Computed values

DFT (PBEsol) gives the point defect V_Cd^0 (next to 4 Se) in ordered Mg0.5Cd0.5Se0.75Te0.25 (R3m) (supercell size: 32 atoms) (remark: doubtful: the moment doesn't fit the electron count, so bands are partly filled on this k-mesh) a net spin magnetisation per cell of 1.066 Bohr magnetons and a largest single-site spin moment (m_max) of 0.130 Bohr magnetons.

r2SCAN meta-GGA gives the point defect V_Zn^0 (site 1 of 2) in ordered Mg0.4Hg0.2Zn0.4Se (Cm) (supercell size: 30 atoms) (remark: doubtful: the moment doesn't fit the electron count, so bands are partly filled on this k-mesh) a net spin magnetisation per cell of 1.556 Bohr magnetons and a largest single-site spin moment (m_max) of 0.251 Bohr magnetons.

r2SCAN+D3(BJ)-ATM predicts that the point defect As_S (site 2 of 2) in Rb2Ag2GeS4 (C2/c) (1 in every 16 substituted) has a net spin magnetisation per cell of 1 Bohr magnetons and a largest single-site spin moment (m_max) of 0.317 Bohr magnetons.

r2SCAN+rVV10 gives the point defect Mn_Ti (3-fold site) in Hf2Ti3N4 (P-3m1) (1 in every 12 substituted) (remark: doubtful) a net spin magnetisation per cell of 1.829 Bohr magnetons.

DFT (PBEsol) gives Cd substituting for In (next to 4 As) in In3Ga4P3As4 (R3m) (1 in 9) (remark: doubtful: it relaxed to a cell whose proportions differ from the given one's by over 8%) a net spin magnetisation per cell of 0.247 Bohr magnetons and a largest single-site spin moment (m_max) of 0.024 Bohr magnetons.

vdW-DF-C09 gives the point defect As_S (site 2 of 2) in SeS (P212121) (1 in every 16 substituted) a net spin magnetisation per cell of 0.994 Bohr magnetons and a largest single-site spin moment (m_max) of 0.385 Bohr magnetons.

DFT-LDA predicts that the point defect B_C (5-fold site) in monoclinic CaC2-III (1 in every 16 substituted) has a net spin magnetisation per cell of 1 Bohr magnetons and a largest single-site spin moment (m_max) of 0.324 Bohr magnetons.

PBEsol+SOC predicts that the point defect V_I^0 (5-fold site) in Rb2PdI6 (I4/m) (supercell size: 36 atoms) has a net spin magnetisation per cell of 0.938 Bohr magnetons, a largest single-site spin moment (m_max) of 0.271 Bohr magnetons and a maximum absolute local orbital moment of 0.009 Bohr magnetons.

HLE16 gives the point defect Pb_In in ScInS2 (R-3m) (1 in every 7 substituted) a net spin magnetisation per cell of 1.001 Bohr magnetons and a largest single-site spin moment (m_max) of 0.259 Bohr magnetons.

DFT (PBEsol) gives the point defect V_Ga^0 (site 2 of 2) in ordered In0.2Ga0.8N (Imm2) (supercell size: 30 atoms) a net spin magnetisation per cell of 2.999 Bohr magnetons and a largest single-site spin moment (m_max) of 0.546 Bohr magnetons.

LDA+U gives the point defect Zn_Na in NaYP2O7 (P21) (1 in every 4 substituted) a net spin magnetisation per cell of 1 Bohr magnetons and a largest single-site spin moment (m_max) of 0.393 Bohr magnetons.

r2SCAN meta-GGA gives the point defect V_Mn^0 (site 1 of 2) in SrMnBi2 (C2) (supercell size: 32 atoms) (remark: doubtful: the moment doesn't fit the electron count, so bands are partly filled on this k-mesh) a net spin magnetisation per cell of 3.529 Bohr magnetons and a largest single-site spin moment (m_max) of 4.067 Bohr magnetons.

r2SCAN+rVV10 predicts that the point defect Sn_Ta in trirutile NiTa2O6 (1 in every 8 substituted) has a net spin magnetisation per cell of 7.013 Bohr magnetons and a largest single-site spin moment (m_max) of 1.683 Bohr magnetons.

r2SCAN meta-GGA predicts that Mg substituting for Li in Na2Li2RuO4 (C2/m) (1 in 6) (remark: not the ground state) has a net spin magnetisation per cell of 5 Bohr magnetons and a largest single-site spin moment (m_max) of 1.086 Bohr magnetons.

r2SCAN meta-GGA gives the point defect Ag_Mg (site 2 of 2) in MgSe (Pmmn) (1 in every 24 substituted) a net spin magnetisation per cell of 1 Bohr magnetons and a largest single-site spin moment (m_max) of 0.200 Bohr magnetons.

r2SCAN meta-GGA predicts that the point defect Co_Cu (site 1 of 2) in PtNiCu2 (I-4m2) (6.25% Co-doped) (remark: doubtful) has a net spin magnetisation per cell of 8.682 Bohr magnetons.

HSE06 hybrid DFT predicts that the point defect K_La in t-LaVO4 (1 in every 6 substituted) (remark: doubtful) has a net spin magnetisation per cell of 2 Bohr magnetons and a largest single-site spin moment (m_max) of 0.481 Bohr magnetons.

r2SCAN meta-GGA gives the point defect Cr_Sn in kesterite Cu2ZnSnSe4 (I-4) (20% Cr-doped) a net spin magnetisation per cell of 2 Bohr magnetons and a largest single-site spin moment (m_max) of 2.894 Bohr magnetons.

DFT-LDA gives the point defect I_Te^0 in Cs2TeCl4I2 (I4/mmm) (supercell size: 36 atoms) a net spin magnetisation per cell of 0.994 Bohr magnetons and a largest single-site spin moment (m_max) of 0.337 Bohr magnetons.

optB88-vdW gives the point defect O_N in rhombohedral BN (1 in every 32 substituted) (remark: doubtful: the moment doesn't fit the electron count, so bands are partly filled on this k-mesh) a net spin magnetisation per cell of 0.667 Bohr magnetons and a largest single-site spin moment (m_max) of 0.039 Bohr magnetons.

HSE06 hybrid DFT gives a neutral Cd vacancy in CsAuCdSe2 (C2/m) (30-atom cell) (remark: doubtful) a net spin magnetisation per cell of 2 Bohr magnetons.

MS0 gives the point defect P_O (2-fold site) in InSeO3F (P21/m) (1 in every 12 substituted) a net spin magnetisation per cell of 1 Bohr magnetons and a largest single-site spin moment (m_max) of 0.363 Bohr magnetons.

BLYP+D3 gives Si substituting for As in Li4SrAs2 (R-3m) (1 in 14) (remark: doubtful) a net spin magnetisation per cell of 0.218 Bohr magnetons and a largest single-site spin moment (m_max) of 0.074 Bohr magnetons.

AM05 predicts that the point defect Cd_Tl in TlSbP2S6 (P21) (1 in every 4 substituted) has a net spin magnetisation per cell of 1 Bohr magnetons and a largest single-site spin moment (m_max) of 0.628 Bohr magnetons.